DFT results

r2SCAN run on orthorhombic Cu2W4O11Te2 (Ccce) finished: enthalpy of formation = -1.79 eV/atom
r²SCAN+rVV10 run on hexagonal BaSb2Te4 (P6_3mc) finished: D_calc = 5.88 g/cm3, E_hull (compound itself excluded from the hull) = 97 meV atom⁻¹, cohesive energy per atom = 3.13 eV/atom
r2SCAN run on tetragonal AgAlSnSe4 (112) surface (I-4), another cut (remark: may be polar) finished: surface energy per unit area = 0.60 J m-2
r2SCAN run on rhombohedral Co3Ge2 (R-3m) finished: D_calc = 8.24 g/cm3, E_hull (compound itself excluded from the hull) = 59 meV atom⁻¹, cohesive energy per atom = 4.41 eV/atom, N(EF) = 0.38 per eV per atom
HSE06 run on orthorhombic Na4MgWN4 (I222) finished: computed lowest direct bandgap = 3.24 eV, computed band-gap energy (incl. SOC) = 2.90 eV, D_calc = 3.95 g/cm3, E_hull (compound itself excluded from the hull) = 49 meV atom⁻¹
r²SCAN, against HSE06's band edges run on scheelite-type HfSiO4 (I41/a), interstitial Au finished: donor ionization energy ΔED from the conduction band edge = 2.00 eV, acceptor level above the VBM = 4.73 eV, deepest defect transition level, from the nearer of the VBM and CBM = 2.00 eV
r2SCAN run on TiAs (P63/mmc) finished: enthalpy of formation = -1.06 eV/atom
DD-RSH-CAM with spin-orbit coupling run on monoclinic GeSeS (P2_1/c) finished: computed E_gap = 3.38 eV